According to harmonic transition-state theory on rev-vdW-DF2, the reaction BC* → B* + C* on Mo(321) (remark: this method missed its lab check on barriers; only an estimate, as no saddle converged) has a log10(k1/s⁻¹), forward step, T = 200 °C of 3.7, a log10(k1/s⁻¹), forward step, T = 300 °C of 5.4, a log10(k1/s⁻¹), forward step, T = 400 °C of 6.5 and a log10 of the site-normalized backward rate constant in s⁻¹ at unit coverages, 300 °C of 9.6.